crystal, symmetry, case, functional, remark, result, measured
Fr2AgAuCl6, "I4/mmm, #139", -, DFT-HSE06, -, "computed direct gap Eg,dir 1.949 eV; hole effective mass (harmonic mean over directions) 0.616 m_e", -
PbCdBr2I2, "C2/m, #12", "freestanding sheet, 2L", HSE06+D3(BJ), -, ionisation energy 7.00 eV, -
SrWO4, P2/c, "(010) surface, 17.3 Å film", HISS, -, ionisation energy 8.80 eV, -
Al, "R-3m, #166", "(10-11)-oriented surface, 12.2 Å thick film", DFT (LDA), -, work function Φ 4.20 eV, "Al (Fm-3m): work function 4.08 eV (approximate, electrode metal)"
HfTiCr4, F-43m, "neutral Cr-on-Ti antisite, 24-atom cell, from the pure elements", MACE-MPA-0 (machine-learned potential), -, E_form 1.27 eV, -
InGa3As4, P3m1, "Pb substituting for In, 1 in 4", DFT-HSE06, -, substitution energy E_sub 1.69 eV, -
Ti4RuIr7Al4, "C2/m, #12", pair in the close arrangement, DFT-r2SCAN, -, average DOS within approximately ±0.4 eV of the Fermi level 0.275 states/eV per atom; pairwise interaction energy ΔE_int (positive = repulsive) 0.048 eV, -
Fe3Pt2Ni, "P4/mmm, #123", -, DFT-HSE06, -, net spin moment 1.85 μ_B/atom, -
NbWS2Se2, "Cm, #8", -, GFN1-xTB (tight binding), -, average DOS within approximately ±0.4 eV of the Fermi level 0.622 states/eV per atom, -
KMnCl3, "P4/mbm, #127", -, PET-OMat-S (machine-learned potential), not the ground state, "elastic stiffness c44 15.69 GPa; Poisson's ratio (Hill) 0.304; speed of sound (longitudinal, polycrystalline) 4.436 km/s; speed of sound (shear waves, polycrystal) 2.352 km/s; Debye characteristic temperature from elastic data 266.1 K", -
NaTl2MnCl6, I4/m, -, DFT-r2SCAN, -, maximum site-projected spin moment 3.733 μB, -
YHOSe, "P21/m, #11", "(1 0 0)-oriented surface, 5.1 Å thick film", DFT-HSE06, -, electron affinity 2.39 eV, -
RbNaPb2As2, "Cm, #8", -, DFT-r2SCAN, -, bulk modulus B 24 GPa, -
GaAl2N2P, P1, "Sc substituting for Al (site 3 of 4), 1 in 8", WC, doubtful: it includes the strain energy of another functional's geometry, substitution energy E_sub -1.47 eV, -
Cr3N, "P6322, #182", "(11-20)-oriented surface, 11.5 Å thick film", DFT-HSE06, -, work function Φ 3.56 eV, -
RaPdO3, "P63mc, #186", "substitutional Cu impurity at the Pd site, substitution level 1/6", TASK, -, total spin magnetic moment of the cell 1.007 μB; maximum site-projected spin moment 0.524 μB, -